crystal	case	theory	remark	log10 of the rate constant of the reaction from the adsorbed state in s⁻¹ (250 °C)
bare copper(111)	reaction nPrCOOH → C4H7O2* + H* (by C-H scission; nPrCOOH = butanoic acid), 0.88 nm² cell, gas at 10 Pa	transition-state theory on optB88-vdW//r2SCAN+rVV10	r2SCAN+rVV10 missed its lab check on sticking probabilities; with estimated vibrations	0.3
non-crystalline HfO2 with 6.7 surface OH groups per square nanometer	reaction O-H* + MoO2Br2 → O-MoOBr2(OH)*, 1.19 nm² cell, gas at 10 Pa	transition-state theory on HSE06-D3(BJ)//r2SCAN+rVV10	r2SCAN+rVV10 missed its lab check on sticking probabilities; one patch of a glass that a learned potential made	10.7
bare TiC(100) surface	reaction MoO2Cl2 → MoOCl2* + O*, 1.21 nm² cell, gas at 10 Pa	transition-state theory on rev-vdW-DF2//r2SCAN+rVV10	this method missed its lab check on sticking probabilities; a higher saddle may lie on the way; with estimated vibrations	-2.5
non-crystalline SiO2 with 4.1 surface OH groups per square nanometer	reaction [C2H3O2]* + Mo(NtBu)2(NMe2)2 → NMe2* + [C2H3O2]Mo(NtBu)2(NMe2) (Mo(NtBu)2(NMe2)2 = bis(tert-butylimido)bis(dimethylamido)molybdenum) at a full inhibitor layer of acetic acid (bound by AcOH + OH* → C2H3O2* + H2O; 3.4 per nm²), less one molecule per cell,, 1.45 nm² cell, gas at 10 Pa	transition-state theory on rev-vdW-DF2//r2SCAN+rVV10	not checked against measurements; an unconfirmed saddle; one patch of a glass that a learned potential made; the slab has a lower form; with estimated vibrations	3.4
bare tungsten(110)	reaction [I]* + Hf(NMe2)4 → NMe2* + [I]Hf(NMe2)3 (Hf(NMe2)4 = tetrakis(dimethylamido)hafnium) at a full inhibitor layer of iodoethane (bound by EtI → C2H4* + I* + ½ H2; 2.7 per nm²), less one molecule per cell,, 1.48 nm² cell, gas at 10 Pa	transition-state theory on rev-vdW-DF2//r2SCAN+rVV10	not checked against measurements; from a constrained structure, not a true saddle; the reference layer relaxed to a lower form; with estimated vibrations	1.1
non-crystalline Al2O3 with 7.2 surface OH groups per square nanometer	reaction O-[C3H9Si]* + Mo(MeCp)(CO)2(NO) → O-Mo(CO)2(NO)* + [C3H9Si]MeCp (Mo(MeCp)(CO)2(NO) = dicarbonyl(methylcyclopentadienyl)(nitrosyl)molybdenum) at a full inhibitor layer of (dimethylamino)trimethylsilane (bound by SiMe3(NMe2) + H* → SiC3H9* + C2H7N; 2.7 per nm²), less one molecule per cell,, 1.11 nm² cell, gas at 10 Pa	transition-state theory on optB88-vdW//r2SCAN+rVV10	not checked against measurements; one patch of a glass that a learned potential made; the slab has a lower form; with estimated vibrations	-17.4
bare Ru(0001)	reaction Ta(NtBu)(NMe2)3 → Ta(NMe2)3* + NtBu* (Ta(NtBu)(NMe2)3 = (tert-butylimido)tris(dimethylamido)tantalum), 1.01 nm² cell, gas at 10 Pa	transition-state theory on optB88-vdW//r2SCAN+rVV10	r2SCAN+rVV10 missed its lab check on sticking probabilities; crowded by its periodic images; with estimated vibrations	5.8
non-crystalline InGaZnO4 with 6.9 surface OH groups per square nanometer	reaction HfCl4 → HfCl3* + Cl* at a full inhibitor layer of aniline (bound by aniline + OH* → C6H6N* + H2O; 4.3 per nm²), 1.16 nm² cell, gas at 10 Pa	transition-state theory on rev-vdW-DF2//r2SCAN+rVV10	not checked against measurements; an unconfirmed saddle; one patch of a glass that a learned potential made; the slab has a lower form; with estimated vibrations	-4.8
bare TiN(100)	reaction [C2H3O2]* + Mo(NMe2)4 → NMe2* + [C2H3O2]Mo(NMe2)3* (Mo(NMe2)4 = tetrakis(dimethylamido)molybdenum) at a full inhibitor layer of acetic acid (bound by AcOH → C2H3O2* + ½ H2; 5.6 per nm²), 1.78 nm² cell, gas at 10 Pa	transition-state theory on rev-vdW-DF2//r2SCAN+rVV10	not checked against measurements; from a constrained structure, not a true saddle; its electronic state is in doubt; with estimated vibrations	-28.5
bare molybdenum(110)	reaction Mo(CO)6 → Mo(CO)5* + CO* at a full inhibitor layer of methanesulfonic acid (bound by MeSO3H → CH3SO3* + ½ H2; 5.9 per nm²), 1.54 nm² cell, gas at 10 Pa	transition-state theory on optB88-vdW//r2SCAN+rVV10	not checked against measurements; from a constrained structure, not a true saddle; the inhibitors move aside, over an unknown barrier; with estimated vibrations	-51.2
amorphous Si3N4 with 4.3 NH2 and 4.3 NH per nm²	reaction Mo(CO)6 → MoC6O6(NH2)* (in which the surface's Si-N bond parts, with what it took from the surface in brackets) at a full inhibitor layer of butylamine (bound by BuNH2 → C4H11N*; 1.7 per nm²), less one molecule per cell,, 1.16 nm² cell, gas at 10 Pa	transition-state theory on optB88-vdW//r2SCAN+rVV10	not checked against measurements; its edge-sharing tetrahedra may be unusually reactive; one patch of a glass that a learned potential made; the slab has a lower form; with estimated vibrations	-0.9
hydroxylated monoclinic ZrO2(-111), with 4.5 bridging OH per nm²	reaction O-[C3H9Si]* + HfCl4 → O-HfCl3* + [C3H9Si]Cl at a full inhibitor layer of (dimethylamino)trimethylsilane (bound by SiMe3(NMe2) + H* → SiC3H9* + C2H7N; 3.0 per nm²), less one molecule per cell,, 1.33 nm² cell, gas at 10 Pa	transition-state theory on HSE06-D3(BJ)//r2SCAN+rVV10	not checked against measurements; with estimated vibrations	-0.2
amorphous WO3 with 4.1 OH per nm² (a model of tungsten's native oxide)	reaction Ru(EtCp)2 → C14H17Ru* + H* (by C-H scission; Ru(EtCp)2 = bis(ethylcyclopentadienyl)ruthenium), 1.46 nm² cell, gas at 10 Pa	transition-state theory on rev-vdW-DF2//r2SCAN+rVV10	this method missed its lab check on sticking probabilities; a higher saddle may lie on the way; an unconfirmed saddle; an upper limit; one patch of a glass that a learned potential made; with estimated vibrations	-1.6
native oxide of Co metal (wurtzite CoO(0001) model, 5.7 bridging OH groups per nm²)	reaction Ru(tmm)(CO)3 → Ru(tmm)(CO)2* + CO (Ru(tmm)(CO)3 = tricarbonyl(trimethylenemethane)ruthenium) at a full inhibitor layer of acetic acid (bound by AcOH + OH* → C2H3O2* + H2O; 5.7 per nm²), less one molecule per cell,, 1.40 nm² cell, gas at 10 Pa	transition-state theory on rev-vdW-DF2//r2SCAN+rVV10	not checked against measurements; this method nearly closes the oxide's gap; with estimated vibrations	-8.2
model native oxide of Cu: Cu2O(100), bridging OH coverage 5.6 per nm²	reaction [C2H5O]* + Hf(NMe2)4 → NMe2* + [C2H5O]Hf(NMe2)3 (Hf(NMe2)4 = tetrakis(dimethylamido)hafnium) at a full inhibitor layer of ethanol (bound by EtOH + OH* → C2H5O* + H2O; 5.6 per nm²), less one molecule per cell,, 1.43 nm² cell, gas at 10 Pa	transition-state theory on HSE06-D3(BJ)//r2SCAN+rVV10	not checked against measurements; from a constrained structure, not a true saddle; with estimated vibrations	-19.0
non-crystalline TiO2 with 4.1 surface OH groups per square nanometer	reaction O-[C6H11]* + Hf(NMe2)4 → O-Hf(NMe2)3* + [C6H11]NMe2 (Hf(NMe2)4 = tetrakis(dimethylamido)hafnium) at a full inhibitor layer of 3-hexyne (bound by hexyne + H* → C6H11*; 2.7 per nm²), 1.46 nm² cell, gas at 10 Pa	transition-state theory on rev-vdW-DF2//r2SCAN+rVV10	not checked against measurements; one patch of a glass that a learned potential made; with estimated vibrations	-0.6
non-crystalline Ta2O5 with 4.7 surface OH groups per square nanometer	reaction O-H* + RuCpEt(CO)2 → O-RuEt(CO)2* + CpH (RuCpEt(CO)2 = dicarbonyl(cyclopentadienyl)(ethyl)ruthenium), 1.27 nm² cell, gas at 10 Pa	transition-state theory on optB88-vdW//r2SCAN+rVV10	r2SCAN+rVV10 missed its lab check on sticking probabilities; one patch of a glass that a learned potential made; the slab has a lower form; with estimated vibrations	0.3
hydroxylated h-La2O3(0001) with 10.0 OH nm⁻²	reaction aniline → NHPh* + H* (by N-H scission), 1.20 nm² cell, gas at 10 Pa	transition-state theory on rev-vdW-DF2//r2SCAN+rVV10	this method missed its lab check on sticking probabilities; includes a rearrangement of the surface; the slab has a lower form; the surface has many forms, and lower ones may exist; with estimated vibrations	10.4